DFT results

| formula | space group | case | theory | result | lab value |
|---|---|---|---|---|---|
| trigonal Pb₂NH | P3̄m1, No. 164 | - | DFT (r2SCAN) | ρ 10.11 g cm⁻³; nearest-neighbor distance averaged over all atoms 2.569 Å; lattice parameter along the a axis 3.571 Å; c 6.389 Å; mean distance between the lead site and the 6 closest atoms 2.610 Å | - |
| orthorhombic LaAuAl | Imm2, No. 44 | - | DFT (r2SCAN) | ρ 8.485 g cm⁻³; nearest-neighbor distance averaged over all atoms 2.855 Å; lattice parameter along the a axis 4.648 Å; b 7.716 Å; c 7.920 Å; mean distance between the gold site and the 4 closest atoms 2.825 Å | - |
| In3TiRh4 | P4/mmm | - | DFT (r2SCAN) | ρ 10.43 g cm⁻³; nearest-neighbor distance averaged over all atoms 2.733 Å; lattice parameter along the a axis 4.334 Å; c 6.812 Å; mean distance between the indium site and the 8 closest atoms 2.772 Å | - |
| trigonal CsRbSF₆ | P3m1, No. 156 | - | DFT (r2SCAN) | ρ 3.901 g cm⁻³; nearest-neighbor distance averaged over all atoms 2.101 Å; lattice parameter along the a axis 6.247 Å; c 4.591 Å; mean distance between the sulfur site and the 6 closest atoms 1.863 Å | - |
| monoclinic LaScAu₂O₆ | P2/m, No. 10 | - | DFT (r2SCAN) | ρ 7.772 g cm⁻³; nearest-neighbor distance averaged over all atoms 2.051 Å; lattice parameter along the a axis 6.514 Å; b 3.327 Å; c 6.791 Å; β (conventional cell) 102.0 deg | - |
| trigonal CsScMnCl₆ | P312, No. 149 | - | hybrid DFT (HSE06) | ρ 2.500 g cm⁻³; nearest-neighbor distance averaged over all atoms 2.617 Å; lattice parameter along the a axis 6.617 Å; c 7.805 Å; mean distance between the cesium site and the 6 closest atoms 3.509 Å | - |
| tetragonal CdCaTe₂ | P4/mmm, No. 123 | - | DFT (r2SCAN) | ρ 5.546 g cm⁻³; nearest-neighbor distance averaged over all atoms 3.119 Å; lattice parameter along the a axis 4.411 Å; c 6.274 Å; mean distance between the cadmium site and the 6 closest atoms 3.125 Å | - |
| monoclinic Tl₂HfCl₂Br₄ | C2/m, No. 12 | - | DFT (r2SCAN) | ρ 5.745 g cm⁻³; nearest-neighbor distance averaged over all atoms 2.708 Å; lattice parameter along the a axis 12.45 Å; b 7.483 Å; c 7.619 Å; β (conventional cell) 127.2 deg | - |
| tetragonal zinc molybdate (ZnMoO₄) | I4₁/a, No. 88 | - | DFT (r2SCAN) | ρ 5.549 g cm⁻³; nearest-neighbor distance averaged over all atoms 1.827 Å; lattice parameter along the a axis 4.789 Å; c 11.76 Å; mean distance between the zinc site and the 8 closest atoms 2.317 Å | ZnMoO4 (P-1): density 4.34 g/cm³ |
| hexagonal LaPtTe | P6̄m2, No. 187 | - | DFT (r2SCAN) | ρ 10.03 g cm⁻³; nearest-neighbor distance averaged over all atoms 2.883 Å; lattice parameter along the a axis 4.561 Å; c 4.244 Å; mean distance between the platinum site and the 3 closest atoms 2.633 Å | - |
| cubic IrPdCuAl | F4̄3m, No. 216 | [110] axis strained uniaxially by +0.5% | DFT (r2SCAN) | ρ 12.10 g cm⁻³; nearest-neighbor distance averaged over all atoms 2.584 Å; shortest Cu nearest-neighbour distance 2.585 Å; longest Cu–neighbour distance in the first coordination sphere 2.592 Å; mean transverse normal strain -0.161 % | - |
| tetragonal CdIn₃Ga₈ | P4̄m2, No. 115 | - | DFT (r2SCAN) | ρ 6.737 g cm⁻³; nearest-neighbor distance averaged over all atoms 2.895 Å; lattice parameter along the a axis 5.483 Å; c 8.319 Å; mean interatomic distance between indium and its 16 nearest neighbouring atoms 3.336 Å; mean interatomic distance between cadmium and its 16 nearest neighbouring atoms 3.314 Å | - |
| orthorhombic Sr₄SbAs | Cmcm, No. 63 | - | DFT (r2SCAN) | ρ 4.274 g cm⁻³; nearest-neighbor distance averaged over all atoms 3.273 Å; lattice parameter along the a axis 6.992 Å; b 17.34 Å; c 7.014 Å; mean interatomic distance between antimony and its 9 nearest neighbouring atoms 3.479 Å | - |
| tetragonal Sr₂K₂NiO₂Se₂ | I4/mmm, No. 139 | - | DFT-PBEsol | ρ 4.578 g cm⁻³; nearest-neighbor distance averaged over all atoms 2.584 Å; lattice parameter along the a axis 4.080 Å; c 21.88 Å; mean distance between the potassium site and the 8 closest atoms 2.981 Å | - |
| monoclinic In₃P₂As | C2/m, No. 12 | - | DFT-PBEsol | ρ 5.027 g cm⁻³; nearest-neighbor distance averaged over all atoms 2.429 Å; lattice parameter along the a axis 14.16 Å; b 4.189 Å; c 11.92 Å; β (conventional cell) 116.0 deg | - |
| Zn2ScPd3 | P4/mmm | - | DFT (r2SCAN) | ρ 8.999 g cm⁻³; nearest-neighbor distance averaged over all atoms 2.696 Å; lattice parameter along the a axis 3.246 Å; c 8.668 Å; mean distance between the zinc site and the 14 closest atoms 2.869 Å | - |
| hexagonal Ru₂Co | P6₃/mmc, No. 194 | - | DFT-PBEsol | ρ 11.61 g cm⁻³; nearest-neighbor distance averaged over all atoms 2.433 Å; lattice parameter along the a axis 4.094 Å; c 5.144 Å; mean distance between the ruthenium site and the 8 closest atoms 2.600 Å | - |
| orthorhombic SrIn₂S₂Se₂ | Cccm, No. 66 | - | DFT (r2SCAN) | ρ 4.570 g cm⁻³; nearest-neighbor distance averaged over all atoms 2.602 Å; lattice parameter along the a axis 6.689 Å; b 10.77 Å; c 10.88 Å; mean distance between the indium site and the 4 closest atoms 2.555 Å | - |
| trigonal Be₂PbS₃ | P3̄m1, No. 164 | - | DFT (r2SCAN) | ρ 5.413 g cm⁻³; nearest-neighbor distance averaged over all atoms 2.440 Å; lattice parameter along the a axis 3.495 Å; c 9.318 Å; mean distance between the beryllium site and the 6 closest atoms 2.378 Å | - |
| rhombohedral Ti₂AuC | R3m, No. 160 | - | DFT (r2SCAN) | ρ 9.121 g cm⁻³; nearest-neighbor distance averaged over all atoms 2.298 Å; lattice parameter along the a axis 3.060 Å; c 20.53 Å; mean distance between the titanium site and the 3 closest atoms 2.110 Å | - |
| monoclinic CsRb₂Ir₃Te₆ | Cm, No. 8 | - | hybrid DFT (HSE06) | ρ 7.642 g cm⁻³; nearest-neighbor distance averaged over all atoms 2.924 Å; lattice parameter along the a axis 7.130 Å; b 12.35 Å; c 8.465 Å; β (conventional cell) 106.3 deg | - |
| tetragonal W₂Ta₂Si₇Ge | I4mm, No. 107 | - | DFT (r2SCAN) | ρ 9.790 g cm⁻³; nearest-neighbor distance averaged over all atoms 2.627 Å; lattice parameter along the a axis 4.595 Å; c 16.05 Å; mean distance between the tantalum site and the 10 closest atoms 2.683 Å | - |
| tetragonal Al₂Cu | I4₁/amd, No. 141 | - | DFT (r2SCAN) | ρ 4.401 g cm⁻³; nearest-neighbor distance averaged over all atoms 2.575 Å; lattice parameter along the a axis 2.782 Å; c 22.91 Å; minimum pair distance r_min around Cu sites 2.575 Å | Al2Cu (C16, I4/mcm): density 4.357 g/cm³ |
| tetragonal Y₂AuIn | P4/mmm, No. 123 | - | DFT (r2SCAN) | ρ 8.172 g cm⁻³; nearest-neighbor distance averaged over all atoms 3.146 Å; lattice parameter along the a axis 3.595 Å; c 7.699 Å; mean distance between the gold site and the 8 closest atoms 3.102 Å | - |